Computed values

Crystal, Symmetry, Case, Functional, Remark, Result
a-InGaZnO (In:Ga:Zn = 5:1:6), -, "In atom (bonded to 6 O; to 5 O without the defect; 3.72 Å from the defect) at an O vacancy (charge +2; the missing O was bonded to 4 Zn; nearest metals Zn at 2.5 Å, Zn at 2.6 Å, Zn at 2.6 Å, Zn at 2.9 Å and Zn at 3.0 Å)", r2SCAN, "such values missed their lab check, which had only other elements; a learned potential made the glass", indium-115 quadrupolar coupling C_Q 280 MHz; η_Q 0.55
ligand redistribution In(CH3)3(g) + SnCl4(g) → In(CH3)2Cl(g) + Sn(CH3)Cl3(g), -, -, transition-state theory with Eckart tunneling on r²SCAN-D4//ωB97X-D3(BJ), not checked against measurements, log₁₀[k_∞(100 °C)/(cm³ molec⁻¹ s⁻¹)] -16.6; log₁₀[k_∞(200 °C)/(cm³ molec⁻¹ s⁻¹)] -16.3; log₁₀[k_∞(300 °C)/(cm³ molec⁻¹ s⁻¹)] -16.1; log₁₀[k_∞(400 °C)/(cm³ molec⁻¹ s⁻¹)] -16.0
monoclinic ZrO2, P2_1/c, "C_O-Y_Zr complex, most stable geometry for each charge state", HSE06, the supercell may bias an open shell's anisotropy; not checked against measurements, lowest eigenvalue of the elastic dipole tensor in charge state 0 (positive for lattice expansion) 5.3 eV; middle principal value of the elastic dipole tensor P_ij at q = 0 (positive = expands the crystal) 11.7 eV; largest principal value of the elastic dipole tensor in charge state 0 (positive for lattice expansion) 19.4 eV
additional calcium atom in an amorphous Si-rich SiN:H matrix with 13 atomic percent hydrogen, -, E_F at midgap, r2SCAN, not checked against measurements; the glass is a bond-switching model; no lower charge was tried, preferred charge state 0.00 e
a shorted capacitor of wurtzite Al0.67Sc0.33N (0001) between Mo(110) electrodes, -, "8 cation planes thick, ordered alloy with zigzag chains of the rarer cation, at +2% biaxial strain, bcc Mo strained to fit the film, abrupt single-domain model, planes counted from the interface that the polarization points away from", r²SCAN+rVV10, not checked against measurements; the electrode is strained by up to 5.7%, out-of-plane polar displacement of cations relative to anions in cation layer 1 0.48 Å; out-of-plane polar displacement of cations relative to anions in cation layer 2 0.44 Å; out-of-plane polar displacement of cations relative to anions in cation layer 3 0.44 Å; out-of-plane polar displacement of cations relative to anions in cation layer 4 0.44 Å; out-of-plane polar displacement of cations relative to anions in cation layer 5 0.44 Å; out-of-plane polar displacement of cations relative to anions in cation layer 6 0.44 Å
gas-phase silylation Cu(P(CH3)3)(acac) + Si2H6 → Cu(P(CH3)3)(SiH3) + SiH3OC(CH3)(CHC(CH3)(O)), -, acac: acetylacetonate, ωB97M-V//ωB97X-D3(BJ), not checked against measurements, enthalpy change of the reaction at 298 K 35.8 kJ mol⁻¹; ΔG of reaction at 100 °C and 1 bar 31.3 kJ mol⁻¹; ΔG of reaction at 200 °C and 1 bar 30.4 kJ mol⁻¹; ΔG of reaction at 300 °C and 1 bar 29.6 kJ mol⁻¹; ΔG of reaction at 400 °C and 1 bar 28.9 kJ mol⁻¹
amorphous InGaZnO4 with 6.9 OH/nm², -, "reaction O-H* + O-Mg(C5H5)* → (O)2Mg* + CpH (later ligand exchange; following O-H* + MgCp2 → O-Mg(C5H5)* + CpH; the grafted Mg is bonded to one O and one OH of the surface), slab model with a 1.16 nm² lateral cell", rev-vdW-DF2//r²SCAN+rVV10, "r2SCAN+rVV10 missed its lab check on barriers; may be largely strain; one patch of a glass that a learned potential made; the path ends above the lowest product, and the step's own rise may be far lower", "overall barrier height, largest energy difference between any state and a later, higher one, counting desorption 0.87 eV"
bromine loss from adsorbed TiBr2 (TiBr2* → TiBr* + Br*) on the Si/Ti-terminated C54-TiSi2(131) slab with bulk axes a < b < c, -, -, optB88-vdW//rev-vdW-DF2, this method puts whole depositions too far uphill, energy of reaction with all species adsorbed separately 0.75 eV
the aqueous equilibrium [Mn(C2H8N2)(H2O)4]²⁺ ⇌ [Mn(C2H8N2)(OH)(H2O)2]⁺ + H2O + H⁺, -, "ligand, in any protonation state: ethylenediamine", ωB97M-V/SMD//B3LYP-D4 with no outer waters and a literature proton hydration energy, this method missed its lab check; the method's mean absolute error on like measurements is 4.1 log units, "dissociation constant (pKa, 25 °C) 10.1; standard Gibbs free energy of reaction at 25 °C 57.8 kJ mol⁻¹"
Ru substituting on the Co sublattice at the symmetric Σ9 (221)[1-10] tilt grain boundary in C1 (fluorite) CoSi2, -, areal solute density 1/1.27 nm⁻², PBEsol, not checked against measurements, min E_seg vs. substitutional solute in bulk CoSi2 (E_seg < 0: segregation favored) -0.78 eV
"Si0.5Ge0.5(100) with every Si–Ge dimer saturated by OH (on Si) and H (on Ge), adjacent dimers in a row oppositely oriented", -, "C atom (in C4F6; bonded to F and 2 C, and to Ge of the surface) of reacted hexafluorobutadiene (inserted into a surface Ge-Si bond), at a coverage of 0.82/nm²", PBEsol ΔSCF on r²SCAN+rVV10 geometries, not checked against measurements; one random arrangement of the alloy; other products may be lower, "ΔE_B(C 1s) relative to C(2 C, F) in gaseous C4F6 -2.49 eV"
wurtzite AlN, P6_3mc, "Ca_Al-Li_Al complex, charge -2, spin 1/2, about Cs symmetry, nucleus: N with 3 Al at 1.82 to 1.83 Å and 1 Li at 1.98 Å, 3.07 Å from the atom with the most spin, mean of 2 alike", HSE06, -, ¹⁴N principal hyperfine coupling constant (smallest in magnitude) 1.02 MHz; ¹⁴N HFC principal value A_ii (second largest in magnitude) 1.04 MHz; largest-magnitude principal value of the ¹⁴N hyperfine tensor 5.25 MHz; core-polarization contribution to the ¹⁴N isotropic hyperfine coupling constant -1.23 MHz